ωB97X-D3(BJ) gives gaseous Te(tBu)Cl⁻ (doublet, anion of: (tert-butyl)chlorotellurium) a Te–C distance (center to ligand) of 2.166 Å, a tellurium–chlorine distance of 2.925 Å and an angle between the Te–C and Te–Cl bonds of 87 °.